At the r2SCAN level, Nb₂CN(100) surface (space group #44) (6.0 Å thick layer) shows a D(E) averaged from about 0.2 eV below to about 0.2 eV above E_F of 0.638 states/eV per atom. According to HSE03, Fe₇Co₂(101̄0) surface (space group #164) (10.3 Å thick layer) has a D(E) averaged from about 0.2 eV below to about 0.2 eV above E_F of 0.352 states/eV per atom, a degree of spin polarisation around E_F of -30.49 % and a maximum local spin moment of 3.247 Bohr magnetons. According to vdW-DF-cx, the (001) surface of layered perovskite Sr2RuO4 (space group I4/mmm) (12.7 Å film) has a D(E) averaged from about 0.2 eV below to about 0.2 eV above E_F of 0.516 states/eV per atom. According to r²SCAN+rVV10, YbPt₃(111) surface (space group #221) (9.3 Å thick layer) has a D(E) averaged from about 0.2 eV below to about 0.2 eV above E_F of 0.971 states/eV per atom.